First-principles data

## tetragonal Co3Rh4ZnAl4 intermetallic (P4/mmm)
r2SCAN results
formation energy: -0.75 eV per atom

## triclinic LaNi2O3(NO2) (P-1)
r²SCAN+U results
formation energy: -1.59 eV per atom

## monoclinic scandium oxide Sc2O3 (Pc), no spin
r2SCAN results
formation energy: -3.79 eV per atom
observed: Sc2O3 (Ia-3): formation enthalpy = -455.4 kcal/mol, or -3.95 eV/atom (298 K)

## tetragonal lead iron oxide PbFe2O4 (I-4)
HSE06 results
formation energy: -1.48 eV per atom

## monoclinic strontium ruthenium oxide Sr2RuO5 (C2/m)
r2SCAN results
formation energy: -2.18 eV per atom

## MnTiO3-II
r2SCAN results
formation energy: -2.79 eV per atom
observed: MnTiO3 (pyrophanite, R-3): formation enthalpy = -1358.6 kJ/mol (298.15 K)

## triclinic magnesium manganese iron sulfide MgMnFeS3 (P1)
r²SCAN+rVV10 results
formation energy: -1.08 eV per atom

## Ba2GaO3 (P-1)
r2SCAN results
formation energy: -2.53 eV per atom

## monoclinic gold vanadium oxide Au5VO4 (P2/c), no spin
r²SCAN+U results
formation energy: -0.81 eV per atom

## monoclinic copper silicide Cu5Si3 (P2_1/m)
r2SCAN results
formation energy: -0.02 eV per atom

## tetragonal lanthanum niobium oxide La2NbO4 (I-4m2)
r2SCAN results
formation energy: -3.19 eV per atom

## monoclinic niobium oxide NbO2 (P2_1/c), no spin
r2SCAN results
formation energy: -2.79 eV per atom
observed: NbO2 (deformed rutile, I41/a): formation enthalpy = -190.4 kcal/mol (298.15 K, third-law analysis of data at 1673-1823 K, H2 reduction equilibrium)

## triclinic strontium iridium oxide SrIr2O5 (P-1)
r2SCAN results
formation energy: -1.45 eV per atom

## tetragonal ruthenium germanide Ru3Ge2 (I4/mmm)
r2SCAN results
formation energy: -0.07 eV per atom

## Ti3MnFe4Co4AlSi3 (Fm-3m)
r2SCAN results
formation energy: -0.48 eV per atom

## monoclinic Al2Te2S (Cc)
r²SCAN+rVV10 results
formation energy: -0.76 eV per atom